{"formula": "MgZnO2 in space group Pmc2₁ with 3.12% Sb substitution on the Mg sublattice, 6.6×10²⁰ cm⁻³", "case": "non-SOC calculation, ordered alloy host at its undoped r2SCAN lattice constants, periodic neutral impurity array", "xc": "TASK on r2SCAN geometries", "remark": "the same calculation in HSE06 missed its lab check", "Fermi level relative to the valence band maximum [eV]": 4.353, "optical band gap widening [eV]": 0.580}
{"formula": "α-cristobalite SiO2(101) with a single-silanol surface concentration of 4.9 × 10¹⁴ cm⁻²", "case": "reaction Si-O-H* + Ti(OMe)4 → Si-O-Ti(OMe)3* + MeOH (next cycle's ligand exchange; following O-H* + SiCl4 → O-SiCl3* + HCl and then O-SiCl3* + H2O → O-SiCl2(OH)* + HCl and then O-SiCl2(OH)* + H2O → O-SiCl(OH)2* + HCl and then O-SiCl(OH)2* + H2O → O-Si(OH)3* + HCl; the grafted Si is bonded to one O of the surface), simulation cell of area 1.63 nm²", "xc": "r2SCAN+rVV10", "zero-point correction to the barrier height measured from the adsorbed reactants [eV]": -0.11, "zero-point energy correction to the transition-state energy relative to the separated reactants [eV]": -0.08, "ΔE_ZPE for reactant adsorption before reaction [eV]": 0.02, "ΔE_ZPE of reaction, separated products minus separated reactants [eV]": -0.03}
{"formula": "N vacancy decorated with 2 H atoms in the interfacial region of Si2N2O on Si(001)", "case": "0.2 Å from interface 1 on the Si side", "xc": "r2SCAN", "remark": "one site in one model; the passivant doesn't stay bonded at the defect; not checked against measurements", "binding energy relative to 2 free H atoms (positive if bound), Fermi level at mid-gap of Si [eV]": 5.12}
{"formula": "Ir", "sg": "Fm-3m", "case": "randomly placed Nb atoms on Ir sites, 5.8 per 100 lattice sites", "xc": "PBEsol", "RMS atomic displacement from lattice sites [angstrom]": 0.03, "maximum principal strain relative to the perfect crystal at equal volume, in any cell, ±2 percentage points [%]": 0.1}
{"formula": "amorphous multicomponent oxide with In, Ga and Zn cations in a mole ratio of 1:4:1", "case": "Ga atom (bonded to 4 O; 3.77 Å from the defect) at interstitial H (charge +1; as a hydroxyl; nearest metals Ga at 2.3 Å, Ga at 2.6 Å, In at 2.7 Å, Zn at 3.0 Å and Ga at 3.2 Å)", "xc": "r2SCAN", "remark": "not checked against measurements; a learned potential made the glass; without the cell's charged background, about 0.2 eV higher per unit of positive charge; with the core hole its sign may differ", "Ga 1s XPS binding energy shift (initial-state approximation) referenced to the mean of all Ga sites in the defect-free film [eV]": -0.02, "initial-state Ga 1s core-level shift (CLS) from the same atom's binding energy in the pristine structure [eV]": 0.08}
{"formula": "amorphous multicomponent oxide with In, Ga and Zn cations in a mole ratio of 3:1:1", "case": "O atom (bonded to 3 In and 1 Zn; 3.45 Å from the defect) at an O vacancy (charge +2; the missing O was bonded to 3 In; nearest metals In at 2.4 Å, In at 2.5 Å, In at 3.0 Å, Zn at 3.1 Å and In at 3.2 Å)", "xc": "r2SCAN", "remark": "such values missed their lab check; a learned potential made the glass", "nuclear quadrupole coupling constant C_Q of ¹⁷O [MHz]": -2.07, "asymmetry parameter η of the electric field gradient tensor": 0.42}
{"formula": "Al3Sc", "sg": "Pm-3m", "case": "L1_2 structure, at 8 GPa hydrostatic pressure, uniaxial tension along [100], other stresses relaxed, stress and strain measured from the pressurized state", "xc": "r2SCAN", "remark": "past the first instability in r2SCAN", "true tensile stress σ at ε = 47.5% [GPa]": 26.3}
{"formula": "initially clean m-WO3(001) with substitutional S_O at an areal density of 3.7 nm⁻²", "case": "reaction O(surface) + H2S(g) → S(surface) + H2O(g), cell area 1.08 nm²", "xc": "r2SCAN+rVV10", "remark": "not checked against measurements", "average ΔE of reaction over the coverage range from zero to the present coverage [eV]": 0.12, "ΔEr averaged over the coverage interval starting at 2.8 nm⁻² and ending at this coverage [eV]": 0.12}
{"formula": "H-terminated Ge(100)-(2×1) (one H per dimer atom)", "case": "etch step (*Ge)GeI3 → *GeI + GeI2(g) (GeI2 leaving; once the site has reacted with 2 HI), in-plane cell area of 1.28 nm²", "xc": "rev-vdW-DF2//r2SCAN+rVV10", "remark": "r2SCAN+rVV10 missed its lab check on desorption; may include the relief of strain in an etched pit", "energy change on reaction to the separated products [eV]": 0.86, "E_des of the gaseous product [eV]": 0.72}
{"formula": "gaseous CoCl(CO)2", "case": "name: dicarbonylchlorocobalt", "xc": "binary-encounter-Bethe (BEB) theory on Hartree-Fock orbitals with an ωB97M-V threshold", "remark": "not checked against measurements", "total electron impact ionisation cross-section at 10 eV [Å²]": 0.0774, "total electron impact ionisation cross-section at 12 eV [Å²]": 0.383, "total electron impact ionisation cross-section at 15 eV [Å²]": 1.42}
{"formula": "amorphous multicomponent oxide with In, Ga and Zn cations in a mole ratio of 3:1:2", "case": "Zn atom (neighbours O at 1.96, 1.96 and 1.97 Å; H at 1.62 Å; nearest metal Ga at 2.91 Å; 1.62 Å from the defect) at an O vacancy holding two H (charge 0; as two H on metals; the missing O was bonded to 1 In and 2 Zn; nearest metals Zn at 2.0 Å, In at 2.0 Å, Zn at 2.3 Å, In at 3.2 Å and Ga at 3.5 Å)", "xc": "HSE06 on r2SCAN geometries", "remark": "such values missed their lab check; a learned potential made the glass", "nuclear quadrupole coupling constant C_Q of ⁶⁷Zn [MHz]": 24.8, "asymmetry parameter η of the electric field gradient tensor": 0.63}
{"formula": "aqueous cleavage of the Si-C bond of Si(OH)2-CH2 in the ring Si(OH)2CH2(SiH2CH2)2 (a cluster model of SiC or SiCO) by HF", "case": "3 additional explicit H₂O, etchant at 1 mol L⁻¹, associative reaction path", "xc": "ωB97M-V/SMD//B3LYP-D4", "remark": "this method missed its lab check; a lower path may exist", "gas-phase electronic contribution to ΔG‡ at 25 °C [kJ/mol]": 116.3, "implicit-solvent correction to the activation free energy at 25 °C [kJ/mol]": -0.3, "zero-point energy contribution to the Gibbs free energy of activation at 25 °C [kJ/mol]": 3.2, "thermal enthalpy contribution to ΔG‡ at 25 °C [kJ/mol]": -0.4, "entropy correction (-TΔS) to the Gibbs activation energy at 25 °C [kJ/mol]": 51.2}
{"formula": "gaseous SnCl4(NHMe2)", "case": "name: tetrachloro(dimethylamine)tin", "xc": "G0W0@ωB97X-D3(BJ)//ωB97X-D3(BJ)", "remark": "not checked against measurements", "vertical ionization energy from occupied level 2 (counted from the HOMO, degenerate levels as one) [eV]": 11.3, "vertical ionization energy from occupied level 3 (counted from the HOMO, degenerate levels as one) [eV]": 11.6, "vertical ionization energy from occupied level 4 (counted from the HOMO, degenerate levels as one) [eV]": 11.9, "vertical ionization energy from occupied level 5 (counted from the HOMO, degenerate levels as one) [eV]": 12.1, "vertical ionization energy from occupied level 6 (counted from the HOMO, degenerate levels as one) [eV]": 13.4, "vertical ionization energy from occupied level 7 (counted from the HOMO, degenerate levels as one) [eV]": 13.6}
{"formula": "the gas-phase dissociative electron attachment e⁻ + LaCl3(PMe3) → LaCl2(PMe3)⁻ + Cl", "xc": "ωB97M-V//ωB97X-D3(BJ)", "remark": "not checked against measurements; a ground state's spin is unsure", "0 K thermochemical threshold energy [eV]": 5.08}
{"formula": "the transition state of the gas-phase protolysis WCl5F + HF → WCl4F2 + HCl", "case": "singlet path", "xc": "ωB97X-D3(BJ)", "magnitude of ν_imag [1/cm]": 470, "total Hirshfeld charge of the reactant 1 fragment [e]": 0.04}
{"formula": "cleavage of the Ge-H bond of GeH2(GeH3)-H (a cluster model of germanium) by OH⁻ with N(CH3)4⁺ in aqueous solution", "case": "direct mechanism with no adduct intermediate, 3 additional explicit waters, preformed etchant complex at 1 mol/L", "xc": "ωB97M-V/SMD//B3LYP-D4", "remark": "this method missed its lab check; in ωB97M-V/SMD it lies below a neighboring minimum, so is no barrier from that side", "ΔG‡(TS2, H transfer) measured from the separated reactants at 25 °C [kJ/mol]": 108.2}
{"formula": "clean RuO2(110) surface", "case": "ordered monolayer of the alcohol C8H18O (R-OH → RO* + H*, R = octyl, H* on a surface anion), coverage 3.4 molecules nm⁻², 2 per surface cell", "xc": "rev-vdW-DF2", "remark": "this kind of calculation missed its lab check; r2SCAN+rVV10's magnetism here may be an artefact; without spin, though the layer may be magnetic", "monolayer thickness (top atom of the uncoated surface to top atom of the molecules, excluding H) [angstrom]": 7.3}
{"formula": "HfZrO4", "sg": "Pc", "case": "Al–Ta complex (Al_Hf–Ta_Hf), polar orthorhombic phase, Hf and Zr in alternate (001) planes, charge +1, spin 1/2, about C1 symmetry, nucleus: O with 1 Al at 1.95 Å, 1 Zr at 2.37 Å and 1 Hf at 2.47 Å, with the most spin", "xc": "HSE06", "smallest-magnitude principal value of the ¹⁷O hyperfine tensor [MHz]": 71.0, "¹⁷O principal hyperfine coupling constant (middle by magnitude) [MHz]": 71.4, "¹⁷O A-tensor eigenvalue of largest magnitude [MHz]": -289, "core correction A1c to the ¹⁷O Fermi-contact hyperfine coupling [MHz]": 103}
{"formula": "gas-phase oxidative addition Ru(CH3)Cp(CO) + H2O → RuH(CH3)Cp(OH)(CO)", "xc": "ωB97X-D3(BJ)", "remark": "the path may end in a higher isomer of the product", "298 K reaction entropy at 1 bar [J/(mol K)]": -160.1, "ΔZPE_rxn [kJ/mol]": 8.9}
{"formula": "InP", "sg": "F-43m", "case": "interstitial H at the full screw dislocation core, Burgers vector 1/2⟨110⟩, line along ⟨110⟩, core structure: glide set, reconstructed with a double period, one defect per 16.7 Å of line", "xc": "r2SCAN", "remark": "this method missed its lab check in Si", "dislocation binding energy for a Fermi level 0.25 eV above the valence band maximum, positive if attractive [eV]": 1.03, "dislocation binding energy for a Fermi level 0.93 eV above the valence band maximum, positive if attractive [eV]": 1.30}
{"formula": "amorphous phase of Nb2O5", "case": "reaction Nb-O + CH3OH → Nb-OCH3 + H-O of one molecule with one Nb-O bond, at a typical Nb–O–Nb linkage of 136°, breaking bond 1.83 Å, target Nb bonded to 5 O, leaving O to 2 Nb", "xc": "transition-state theory on r2SCAN+rVV10", "remark": "not checked against measurements; a learned potential made the glass; other bonds change too; may be several orders of magnitude too high; the search is unsure in glasses with a metal; includes the molecule's move from another atom, where it may react more easily; the attacked bond doesn't fully break; the search may have missed a lower form; no tunnelling or back reaction", "log₁₀ of the elementary-step rate constant in s⁻¹ once the molecule has reached the bond, at 25 °C": -0.7}
{"formula": "diffusion of the pair of substitutional Cl and a vacancy on Si sites along the Σ5 (310)[001] symmetric tilt grain boundary in fluorite NiSi2", "xc": "RPBE", "remark": "not checked against measurements", "defect segregation energy, E_seg, from the NiSi2 bulk to the boundary (negative for attraction) [eV]": -0.98}
{"formula": "aqueous reaction HF + H4F2N2Si2 (SMILES F[Si]1(F)N[SiH2]N1) → SiF3(NHSiH2NH2)", "case": "in pure water, 1 M undissociated molecules, continuum solvation only", "xc": "DLPNO-CCSD(T)/CBS//B3LYP-D4 plus ωB97M-V/SMD solvation", "remark": "checked against only a few measurements; the continuum hydrates HF too weakly", "ΔG at 25 °C [kJ/mol]": -124.0}
{"formula": "a shorted capacitor of polar (Pca21) Hf0.5Zr0.5O2 (001) between O-ended RuO2(100) electrodes", "case": "8 cation planes thick, ordered alloy, rutile RuO2 strained to fit the film, abrupt single-domain model, polarization counted from cubic fluorite, with 1/2 O added for each outermost cation at its top interface, polarized toward the top interface", "xc": "PBEsol on r2SCAN+rVV10 geometries", "remark": "not checked against measurements", "out-of-plane electric field in the film (negative when opposite to the polarization) [MV/cm]": 2.5}